Simulation summary

r2SCAN+U gives Bi3CuO6 [P21] an avg. Bader charge (Bi) of 2.01 e, an avg. Bader charge (Cu) of 1.11 e and an avg. Bader charge (O) of -1.19 e.
r²SCAN predicts that intermetallic Ta5Al4 [P6_3/mcm, no. 193] has a volume-specific absorption cross-section σ_abs/V of a small sphere in H₂O (400–700 nm) of 13 μm²/μm³ and a volume-specific absorption cross-section σ_abs/V of a small sphere in H₂O (700–1350 nm) of 4.6 μm²/μm³.
r²SCAN predicts that barium palladium indium antimonide (Ba2Pd6InSb) [R-3m, no. 166] has an absolute value of the nuclear quadrupole coupling constant of palladium of 154 MHz, a position of the highest-frequency peak in the palladium NQR spectrum of 41.4 MHz, an electric field gradient (EFG) V_zz at indium nuclei of -28.9 ×10²¹ V/m², an In-site field-gradient asymmetry parameter of 0.00, an absolute value of the nuclear quadrupole coupling constant of indium of 539 MHz and a position of the highest-frequency peak in the indium NQR spectrum of 89.8 MHz.
r2SCAN+U predicts that La3Ti3O8Se2 [P2_1/m, no. 11] has a b-axis hole effective mass of 12 mₑ.
r2SCAN+rVV10 predicts that radium calcium telluride (Ra2CaTe3) [P-3m1, no. 164] has an energy separation between the two highest valence bands of 0.04 eV.
r2SCAN+rVV10 gives Cu2HgSnTeSe3 [Cm, no. 8] a L* of 62, an a* of -1, a color parameter b* of 2 and a chroma in the CIE L*a*b* colour space of 2.
r2SCAN+rVV10 predicts that rubidium manganese scandium selenide (Rb2MnSc2Se6) [C2/m, no. 12] has a formation energy from the elements of -1.51 eV/atom.
r²SCAN gives La3AuGa3Ge2 [P-62m] an ε_2^inter(0.5 eV) of 72, an ε_2^inter(0.75 eV) of 36, an ε_2^inter(1 eV) of 28, an ε_2^inter(1.25 eV) of 33, an ε_2^inter(1.5 eV) of 32 and an ε_2^inter(2 eV) of 28.
r²SCAN gives potassium mercury palladium fluoride (KHgPd2F8) [P-1, no. 2] a magnitude of m_s(Pd) with SOC of 0.29 Bohr magnetons and a total spin magnetic moment with spin-orbit coupling of 0.96 μB per formula unit.
r²SCAN gives intermetallic YAu4Ga2Al [R-3m, no. 166] an Y 4d partial density of states at the Fermi level per eV per Y atom of 0.67, an Au 5d partial density of states at the Fermi level per eV per Au atom of 0.086, a Ga 4s partial density of states at the Fermi level per eV per Ga atom of 0.054, a Ga 4p partial density of states at the Fermi level per eV per Ga atom of 0.40 and an Al 3p partial density of states at the Fermi level per eV per Al atom of 0.29.
r²SCAN gives YMgZn [P63/mmc] a first-neighbor distance r(Y–Zn) of 2.90 Å and a d_NN(Mg–Mg) of 3.06 Å.
r²SCAN gives Ni(IO3)2 [P21] a m_h at 4° to the (100) plane normal of 14 mₑ, a b-axis hole effective mass of 16 mₑ and a hole eff. mass (4° from c) of 46 mₑ.